compound & space group & functional & remark & result \\
\hline
NdBO3 & Pnma & r2SCAN & 4f levels left out & gap slope with pressure 22.4 meV/GPa; theoretical gap slope with log volume -2.69 eV; theoretical least direct gap slope with log volume -2.69 eV; hydrostatic bulk modulus 120 GPa \\
Mg2Ni2Zn & P4/mbm & r2SCAN & - & states at the Fermi level 0.63 per eV per atom \\
MoBi2O6 & P42/mnm, No. 136 & r2SCAN & - & hole mass (in the ab plane) 1.4 m_e; hole mass (along c) 0.17 m_e \\
Ga4Mg2Ba & Immm, No. 71 & r2SCAN & - & bulk modulus 46 GPa \\